1. Ba2RuInO6 in Fm-3m: HSE06 (remark: not the ground state) softest optical mode frequency at q = 0 (negative if unstable) 71.69 cm⁻¹
2. BaSrCu2P2 in P-3m1: HSE06 bulk modulus B<sub>0</sub> 64 GPa
3. GeSiO<sub>4</sub> in I4<sub>1</sub>md, -1% uniaxial deformation along [110]: PBE0 calculated bandgap energy 6.05 eV
4. K2TiNbO6 in Fm-3m: PBEsol Voigt-Reuss-Hill Poisson ratio ν<sub>VRH</sub> 0.249, polycrystalline P-wave velocity 8.549 km/s, shear sound speed (polycrystalline) 4.945 km/s, Debye temperature from elastic constants 707.0 K